According to r2SCAN, Sr4MnN4 (Pnma) has a ∂Eg/∂p of -6.1 meV/GPa, a computed bandgap volume deformation potential αV of 0.32 eV, a computed direct-gap volume deformation potential aV of 0.41 eV, a normalized volume derivative of the magnetic moment, (V/M)(dM/dV) of 0.48 and a bulk modulus of 52.9 GPa.